Ni₇Zr₂ (#12) was studied in r²SCAN, where its C44 equals 79.1 GPa, its C55 equals 61.9 GPa, its C66 equals 83.4 GPa, its C15 equals -15.8 GPa, its C25 equals 26.1 GPa and its C35 equals -3.6 GPa.

MgTi23O40 (Cm) was studied in r2SCAN+U, where its C11 equals 268 GPa, its C12 equals 102 GPa, its C13 equals 162 GPa, its C22 equals 296 GPa, its C23 equals 121 GPa and its C33 equals 278 GPa.

Within r²SCAN, La2NSeF (C2/m) is found to have a C46 of 1.6 GPa.

TlF₃ (#62) was studied in r²SCAN, where its C44 equals 29.1 GPa, its C55 equals 79.3 GPa and its C66 equals 29.3 GPa.

Ca2NiZn2 (C2/m) was studied in r²SCAN, where its C46 equals 2.5 GPa.

Within r²SCAN, Al₇PtSr₂ (#115) is found to have a C11 of 109 GPa, a C12 of 36.3 GPa, a C13 of 50.6 GPa, a C33 of 122 GPa and a C66 of 36.4 GPa.

Within r²SCAN, Pd₇MgSi₂ (#139) is found to have a C11 of 228 GPa, a C12 of 147 GPa, a C13 of 115 GPa, a C33 of 235 GPa, a C44 of 47.7 GPa and a C66 of 96.2 GPa.

Au₃Mg₂Sc (#164) was studied in r²SCAN, where its C11 equals 156 GPa, its C12 equals 76.2 GPa, its C13 equals 64.6 GPa, its C33 equals 174 GPa, its C44 equals 30.1 GPa and its C14 equals 13.5 GPa.

Within r²SCAN, PtFeSb₄ (#10) is found to have a C11 of 153 GPa, a C12 of 95.3 GPa, a C13 of 59.4 GPa, a C22 of 103 GPa, a C23 of 40.2 GPa and a C33 of 237 GPa.

AlZn₂Fe₅ (#139) was studied in r²SCAN, where its C11 equals 176 GPa, its C12 equals 175 GPa, its C13 equals 112 GPa, its C33 equals 215 GPa, its C44 equals 85.8 GPa and its C66 equals 162 GPa.

Within r²SCAN, ErMoO4F (P21/c) is found to have a C46 of 4.7 GPa.

Within r²SCAN, RhZr₃O (#63) is found to have a C44 of 58.7 GPa, a C55 of 91.7 GPa and a C66 of 91.5 GPa.

Within r²SCAN, Y₄SrS₆ (#63) is found to have a C44 of 30.4 GPa, a C55 of 34.6 GPa and a C66 of 62.5 GPa.

VTiAs₂ (#164) was studied in r²SCAN, where its C11 equals 157 GPa, its C12 equals 49.3 GPa, its C13 equals 99.0 GPa, its C33 equals 192 GPa, its C44 equals 118 GPa and its C14 equals -0.1 GPa.

MgBiO₃ (#146) was studied in r²SCAN, where its C15 equals -11.4 GPa.

Within r²SCAN, MgV2O6 (C2/c) is found to have a C11 of 110 GPa, a C12 of 43.9 GPa, a C13 of 40.0 GPa, a C22 of 84.7 GPa, a C23 of 33.7 GPa and a C33 of 114 GPa.